Computed values

We ran HSE06 hybrid DFT on the O-site Cl dopant in low-density a-InGaZnO4 (4.75 g/cc) (mean of the values at the individual sites) (remark: a learned potential made the glass; not checked against measurements; the sites that gave a value needn't be typical) and found that its reaction energy E_r for occupying the vacant O site from ½Cl2 (charge state going from 0 to +1, electron chemical potential at the CBM, negative if downhill) is -1.72 eV and its reaction energy E_r for occupying the vacant O site from ½Cl2 (charge state going from +2 to +1, electron chemical potential at the CBM, negative if downhill) is -2.57 eV.